First-principles data

## B3As2N in Cmc21
GGA-PBEsol results
formation energy from the elements: -0.1 eV/atom

## LaScTaNbO8 in Cm
r2SCAN meta-GGA results
remark: doubtful: it includes the strain energy of another functional's geometry
formation energy from the elements: -3.3 eV/atom

## CaMgO4 in P2_1/c, (001) face, 7.7 Å thick layer
DFT-LDA results
electron affinity χ: 1.9 eV

## Mg3Zn4O7 in R3m, neutral point defect Va_Mg (site 1 of 3), 42-atom cell, μi = μi(pure element)
GGA-PBE results
E_f: 8.1 eV